DFT results

rev-vdW-DF2//r²SCAN+rVV10 predicts that the reaction [C4H7O]* + Mo(NtBu)2(NMe2)2 → NMe2* + [C4H7O]Mo(NtBu)2(NMe2)* (Mo(NtBu)2(NMe2)2 = bis(tert-butylimido)bis(dimethylamido)molybdenum) at a full inhibitor layer of butanal (bound by butanal → C4H7O* + ½ H2; 4.0 per nm²) on bare W(110) (1.48 nm² cell) (remark: not checked against measurements) has a reaction energy from the separated reactants to the adsorbed products of 1.85 eV.

r²SCAN+rVV10//rev-vdW-DF2 predicts that loss of hydrogen to the surface, cyclo[CH(SiH<sub>3</sub>)CHCHCHCH]* → cyclo[CH(SiH<sub>2</sub>)CHCHCHCH]* + H*, on Ru/Si-terminated CsCl-type RuSi(110) (remark: the same calculation in rev-vdW-DF2 missed its lab check; it probably has a faster way to split) has a transition-state energy relative to the adsorbed reactant of 0.33 eV and an apparent activation energy relative to the gas-phase reactant of -2.37 eV.

PBE0-D3(BJ)//ωB97X-D3(BJ) gives the gas-phase dissociation RhCp(OH2) → RhCp + H2O (remark: not checked against measurements) a bond cleavage energy at 0 K of 0.54 eV.

r²SCAN+rVV10 predicts that AlN:In (layered hexagonal, planarity enforced, 8.33% of cation sites, adjacent (0001) planes filled sequentially) (Al<sub>44</sub>In<sub>4</sub>N<sub>48</sub> supercell, zero stress) has an average AIM (Bader) charge of Al of 2.52 e, an average AIM (Bader) charge of In of 1.68 e and an average AIM (Bader) charge of N of -2.45 e.